Calculated properties

Cu2CdSnTe3Se in Cm, monoclinic | DFT (r2SCAN) | shear modulus 21 GPa | Young's modulus 55 GPa
tantalum zinc boride Ta4ZnB in P4/mcc, tetragonal, (112) surface plane | DFT (PBEsol) | surface energy 3.04 J/m2